Calculated properties

amorphous In-Ga-O with In:Ga = 1:2, O atom (bonded to 2 In and 2 Ga; 3.12 Å from the defect) at an O vacancy holding two H (charge +2; as one H on metal and a hydroxyl; the missing O was bonded to 2 In and 1 Ga; nearest metals Ga at 1.9 Å, In at 2.7 Å, Ga at 3.0 Å, Ga at 3.2 Å and In at 3.4 Å); r2SCAN meta-GGA (remark: such values missed their lab check; a learned potential made the glass); quadrupole coupling C_Q of ¹⁷O: 3.14 MHz; field-gradient asymmetry η: 0.36